DFT results

Calculations on Pd2AgAl (#123) with r2SCAN meta-GGA yield a CIELAB lightness of 81, an a* of 5, a CIELAB b* of 6 and a CIE 1976 a,b chroma of 8.
With r2SCAN meta-GGA, we obtain for Co3Ni2Pt3 (Immm) a compression modulus of 215 GPa.
With r2SCAN meta-GGA, we obtain for Cs2Cu2F7 (#12) a net magnetic moment μ of 0.0 μB/atom.
Calculations on Tl2Co3AcF12 (#148) with r²SCAN+U yield a Tl 6s partial density of states at the Fermi level per eV per Tl atom of 0.065, a Tl 6p partial density of states at the Fermi level per eV per Tl atom of 0.014, a Co 3d partial density of states at the Fermi level per eV per Co atom of 1.20, an Ac 6d partial density of states at the Fermi level per eV per Ac atom of 0.004, an Ac 5f partial density of states at the Fermi level per eV per Ac atom of 0.001 and a F 2p partial density of states at the Fermi level per eV per F atom of 0.059.
With r²SCAN+rVV10, we obtain for TlAuPuSe3 (Cmcm) an electron m* (∥ a) of 3.6 m0, an electron effective mass me* along the c direction of 14 m0 and an electron effective mass along b of 40 m0.
With r²SCAN with spin–orbit coupling, we obtain for Sc6Fe2Sn (#71) a spin-only magnetisation of 0.09 T.
Calculations on MgNiSi2 (#11) with r2SCAN meta-GGA yield an interband part of Im ε(ω) at a photon energy of 3 eV of 19 and an interband part of Im ε(ω) at a photon energy of 5 eV of 9.5.
With r2SCAN meta-GGA, we obtain for ordered Fe2CoSn0.5Si0.5 (#115) a principal EFG component Vzz at the Co site of 0.88 ×10²¹ V/m², a Co quadrupolar asymmetry parameter ηQ of 0.34, an absolute value of the nuclear quadrupole coupling constant of cobalt of 8.94 MHz, a highest zero-field quadrupole resonance frequency of the Co nuclei of 1.89 MHz, a principal EFG component Vzz at the Sn site of -0.27 ×10²¹ V/m² and a Sn quadrupolar asymmetry parameter ηQ of 0.00.